Crystal; Symmetry; Functional; Remark; Result
C15 ZrCr2; Fd-3m; DFT-LDA; -; D(E) averaged from about 0.4 eV below to about 0.4 eV above EF 0.846 states/eV per atom
VMo2S4; C2/m; GGA-PBEsol; not the ground state; "D(E) averaged from about 0.4 eV below to about 0.4 eV above EF 0.589 states/eV per atom; spin polarisation in the vicinity of the Fermi level -4.35 %; maximum atom-resolved spin moment 1.180 μ_B"
ordered Zr0.75Ti0.25Se0.5Te1.5; P2/m; optB88-vdW; -; D(E) averaged from about 0.4 eV below to about 0.4 eV above EF 0.356 states/eV per atom
SrCa2LaNi; P4/mmm; GGA-PBEsol; -; D(E) averaged from about 0.4 eV below to about 0.4 eV above EF 0.907 states/eV per atom
CdSc4Zr; P4/mmm; SCAN+rVV10; -; D(E) averaged from about 0.4 eV below to about 0.4 eV above EF 1.322 states/eV per atom
Zr6ScGa2N3; C2/m; r2SCAN+D3(BJ)-ATM; -; D(E) averaged from about 0.4 eV below to about 0.4 eV above EF 0.710 states/eV per atom
Ti5Si; Cmmm; HISS; -; D(E) averaged from about 0.4 eV below to about 0.4 eV above EF 0.603 states/eV per atom
CoCu5; C2/m; GGA-PBEsol; -; "D(E) averaged from about 0.4 eV below to about 0.4 eV above EF 0.749 states/eV per atom; spin polarisation in the vicinity of the Fermi level -53.88 %; maximum zone-centre phonon frequency ω_max of the modelled cell 275.6 cm-1; maximum atom-resolved spin moment 1.361 μ_B"
SnPb5C2; I-4; GGA-PBEsol; -; "D(E) averaged from about 0.4 eV below to about 0.4 eV above EF 0.305 states/eV per atom; maximum zone-centre phonon frequency ω_max of the modelled cell 429.6 cm-1"
MnZn6CoN2; I4/mmm; GGA-PBEsol; doubtful; "D(E) averaged from about 0.4 eV below to about 0.4 eV above EF 0.439 states/eV per atom; spin polarisation in the vicinity of the Fermi level 6.42 %; G_VRH 27.19 GPa; VRH Young's modulus 75.56 GPa; maximum zone-centre phonon frequency ω_max of the modelled cell 810.4 cm-1; maximum atom-resolved spin moment 1.828 μ_B"
WCdAl2; I4/mmm; r²SCAN; -; "D(E) averaged from about 0.4 eV below to about 0.4 eV above EF 0.122 states/eV per atom; maximum zone-centre phonon frequency ω_max of the modelled cell 350.4 cm-1"
NbCu; P2/m; GGA-PBEsol; -; "D(E) averaged from about 0.4 eV below to about 0.4 eV above EF 0.822 states/eV per atom; maximum zone-centre phonon frequency ω_max of the modelled cell 281.2 cm-1"
TiCrRu5Ir; Amm2; GGA-PBEsol; -; "D(E) averaged from about 0.4 eV below to about 0.4 eV above EF 1.031 states/eV per atom; G_VRH 150.9 GPa; VRH Young's modulus 387.5 GPa; maximum zone-centre phonon frequency ω_max of the modelled cell 247.0 cm-1; TiCrIr6–TiCrRu6 mixing energy (P4/mmm endmembers as reference) -15.51 meV atom⁻¹; polycrystalline Poisson's ratio ν (Hill average) 0.284"
RuTiAl; I4mm; r²SCAN; -; "D(E) averaged from about 0.4 eV below to about 0.4 eV above EF 0.518 states/eV per atom; spin polarisation in the vicinity of the Fermi level 20.82 %; maximum zone-centre phonon frequency ω_max of the modelled cell 391.3 cm-1; maximum atom-resolved spin moment 0.638 μ_B; RuAl2–RuTi2 mixing energy (I4/mmm endmembers as reference) -15.90 meV atom⁻¹"
SrAu2AgAl2; C2/m; r²SCAN; -; D(E) averaged from about 0.4 eV below to about 0.4 eV above EF 0.322 states/eV per atom
CaCl2-type RuO2; Pnnm; GGA-PBEsol; -; "D(E) averaged from about 0.4 eV below to about 0.4 eV above EF 0.683 states/eV per atom; maximum zone-centre phonon frequency ω_max of the modelled cell 715.2 cm-1"